VN (space group P-6m2), dissolved Ge, rich limits set by the pure elements or spontaneous vacancies, ignoring other compounds
functional: optB86b-vdW on r2SCAN geometries
remark: the same calculation in r2SCAN missed its lab check; this route is in doubt
equilibrium activation energy of diffusion by V vacancies, from its most stable site (V-rich): 7.59 eV
equilibrium activation energy of diffusion by N vacancies, from its most stable site (V-rich): 4.25 eV
equilibrium activation energy of diffusion by V vacancies, from its most stable site (N-rich): 4.23 eV
equilibrium activation energy of diffusion by N vacancies, from its most stable site (N-rich): 11.84 eV